Computed values

Within DFT-r2SCAN, monoclinic Mg₃S₂Se (space group Cc, #9) (T = 600 K) is found to have a lattice thermal conductivity of 6.2 W/(m K), an isotopically pure lattice thermal conductivity of 6.3 W/(m K), a lattice thermal conductivity in 100 nm grains of 4.1 W/(m K), a lattice thermal diffusivity of 3.6 mm²/s, an isochoric heat capacity of 1.69 MJ/(m³ K) and a heat capacity weighted anharmonic linewidth percent of frequency of 1.9.